Calculated properties

When the reaction Sn(SCH3)* + 3 F* → Sn vacancy + SnF3(SCH3)(g) at a top Sn atom (originally bonded to 6 F) on SnF4(001) facet (surface area of 1.65 nm² per cell) is calculated with RPBE//r2SCAN+rVV10 (remark: not checked against measurements), the desorption energy of the etch product is 1.32 eV.

When the gas-phase ion-pair formation e⁻ + TiCl3(hmds) → TiCl3⁻ + hmds⁺ (rearranged) + e⁻ (hmds: bis(trimethylsilyl)amido) is calculated with PBE0-D3(BJ)//ωB97X-D3(BJ) (remark: not checked against measurements), the thermochemical threshold energy at 0 K is 7.26 eV.

When an O atom (in CO2; bonded to C) of reacted CO2 (inserted into a surface Si-Si bond) on dimerized Si(100) (2×1) with a monolayer of F, one on each dimer atom (at a coverage of 0.85/nm²) is calculated with r2SCAN on r2SCAN+rVV10 geometries (remark: other products may be lower), the Bader charge of O (ground state) is -1.09 e.

We ran HSE06 ΔSCF on a Si atom (bonded to 2 N at 1.64 to 1.66 Å and 1 Si at 2.26 Å; 1.7 Å from the defect's centre; 4.6 Å into the amorphous Si3N4 from the interface at the Ga face (0001) of GaN) at an N vacancy (charge +1; 5.1 Å into the amorphous Si3N4 from the interface at the Ga face (0001) of GaN) in a stack of polar-oriented GaN with Si3N4 overlayers (remark: atoms' shifts narrowly missed their lab check; one small model of the interface; includes a wider rearrangement of the stack; atoms move off their sites; a lower structure may be missing; the frozen core made Si's shifts 12% too large in test molecules) and found that its core-level Si 2p binding-energy shift (relative to the mean line inside the amorphous Si3N4 without the defect) is -0.06 eV.

We ran rev-vdW-DF2//r2SCAN+rVV10 on EtOH adsorbed on bare amorphous Al2O3 (coverage 0.90 per nm², reacted: split into C2H5O (on Al) and H (on O), 1 O-H bond opened) (remark: not checked against measurements; one small patch, and a learned potential made the glass; other products may be lower) and found that its reactive adsorption energy from the gas (negative if exothermic) is -2.10 eV.

When vacancy-mediated Pd diffusion in tetragonal WSi2 (I4/mmm, tetragonal) (occupying the W lattice site, associated with a missing W atom) is calculated with r2SCAN meta-GGA (remark: this method missed its lab check; may not be converged with the cell's size; an upper bound), the activation energy of diffusion at a fixed vacancy concentration is 6.58 eV.

When interstitial oxygen near the interface between amorphous HfO2 and the underlying amorphous In2O3 (0.3 Å past interface 2 into the amorphous HfO2, for q = +2 bound to 1 Hf + 2 O, for q = -2 bound to 3 Hf, E_F at the a-In2O3 valence-band edge, reference O2 molecules) is calculated with HISS (remark: one site in one model; not checked against measurements), the formation energy (charge +2) is -1.59 eV, the formation energy (charge +1) is -0.16 eV and the formation energy (charge 0) is 0.48 eV.

We ran r2SCAN-D4//ωB97X-D3(BJ) on gaseous Co(EtCp)(HCOO) (remark: a ground state's spin is unsure) and found that its energy of the doublet relative to the quartet is -4.1 kJ/mol.

We ran HSE06 ΔSCF on r2SCAN+rVV10 geometries on a C atom (bonded to H, O and 2 C) of intact adsorbed AlMe2(OiPr) on pristine p(2×2)-reconstructed Ge(100) with buckled dimers (at a coverage of 0.78/nm²) (remark: its lab check passed, but had no case like this) and found that its core-level C 1s binding energy (from the vacuum level of the adsorbate-free surface, calibrated to one measured line) is 291.29 eV.

We ran r2SCAN on r2SCAN+rVV10 geometries on the reaction Si-O + CH3OH → Si-OCH3 + H-O of one molecule with one Si-O bond in OSG (SiCOH) with one methyl group per three Si atoms (modeled as Si30C10O55H30) (at the bond with the most stable TS found) (remark: barely checked against measurements; the glass is a bond-switching model; probably about 0.2 eV too low, to judge by coupled cluster on molecules) and found that its activation barrier (from the molecule's lowest state beside the bond) is 0.90 eV.

We ran optB88-vdW on rev-vdW-DF2 geometries on an ordered monolayer of the carboxylic acid C7H6O2 (R-COOH → RCOO* + ½ H2, R = phenyl) on clean Al(111) (4.15 molecules per square nanometre, with 2 in the computational cell) (remark: not checked against measurements; noisy by about 0.05 eV) and found that its work function of the uncoated surface is 4.21 eV.

When EtOH adsorbed on fluorinated anatase TiO2(001), with 4.7 terminal F per nm² (coverage 0.78 × 10¹⁴ cm⁻², molecular state) is calculated with ωB97M-V//r2SCAN+rVV10 (remark: not checked against measurements; the real surface's reconstruction is left out), the adsorption energy (negative if bound) is -1.29 eV.

When gaseous Mo(vtms)(CO)4 (name: tetracarbonyl(vinyltrimethylsilane)molybdenum) is calculated with r2SCAN-D4//ωB97X-D3(BJ) (remark: not checked against measurements; a structure keeps a stray imaginary mode), the vertical ionization energy is 7.71 eV, the adiabatic ionization energy is 7.51 eV, the vertical electron affinity is 0.77 eV and the adiabatic electron affinity is 1.74 eV.

When Rh in place of one Si atom in the top plane of the Ni/Si-terminated NiSi(010) surface (axes b < a < c) is calculated with BEEF-vdW on rescaled rev-vdW-DF2 geometries (remark: the same calculation in rev-vdW-DF2 missed its lab check on pure metals), the substitution energy (Rh taken from solid Rh, Si returned to solid Si) is 0.72 eV and the segregation energy (from the like site 5.0 Å deep, negative if this site is favored) is -1.00 eV.

When intact adsorbed SiHCl3 on bare, unpassivated (100) MgO (at a coverage of 0.71/nm²) is calculated with r2SCAN on r2SCAN+rVV10 geometries (remark: a bond of the surface opens), the shift of the vacuum level by the adsorbate (relative to the adsorbate-free surface) is 0.94 eV.

We ran RPBE//r2SCAN+rVV10 on the removal of one surface atom as NH3(g) on (10-10) surface of GaN, capped with one OH per top-layer Ga and one H per top-layer N, after uptake of 6.1 HCl per nm² (surface area of 0.99 nm² per cell) (remark: not checked against measurements; a rebuilt layer, which a real surface needn't reach; an upper bound) and found that its removal energy (at the easiest site found, with any ligands taken from the surface) is 0.51 eV.